Calculated properties

Compound  Space group  System  Theory  Remark  Result
C54 titanium disilicide  Fddd, #70  Mo atom occupying a Si lattice site, sublattice concentration 1/24  DFT (r2SCAN)  -  density of states within about 0.4 eV of the Fermi energy 0.400 states/eV per atom
Ca2SnO4  Pbam  Y substituting for Sn, 1 in 4  MACE-MPA-0 (machine-learned potential)  -  energy of substitution -3.3 eV
trigonal NbW₂SnS₈  P3m1, #156  Bi atom occupying a W lattice site (site 2 of 2), sublattice concentration 1/6  r²SCAN+rVV10  -  lattice parameter a 3.387 Å; unit-cell edge length c 24.54 Å; mean dopant-site bond length (CN = 6) 2.748 Å; volume change per atom 4.226 %
orthorhombic ordered Ta₀.₇₅Nb₀.₂₅N  Imm2, #44  -  DFT-PBEsol  -  density of states within about 0.2 eV of the Fermi energy 0.049 states/eV per atom
Ruddlesden–Popper Sr₃Ti₂O₇  I4/mmm, #139  Hf atom occupying a Sr lattice site (9-fold site), dopant: Hf, 16.7%  MS1  doubtful: the moment doesn't fit the electron count, so bands are partly filled on this k-mesh  total spin magnetic moment of the cell 1.874 Bohr magnetons; maximum atom-resolved spin moment 0.650 Bohr magnetons
MgCd7Se3Te5  Cm  neutral Se vacancy (site 1 of 2), 32-atom cell  r²SCAN0  -  computed maximum gap around the Fermi energy 2.431 eV; computed E_gap (HOMO-LUMO) 2.431 eV
tetragonal CoPtCu₂  P4mm, #99  -  HISS  -  computed E_gap 0.0 eV
Li2TiN2  P-3m1  (11-20) surface, 7.6 Å film  DFT (LDA)  doubtful: it includes the strain energy of another functional's geometry  surface energy γ 2.0 J/m²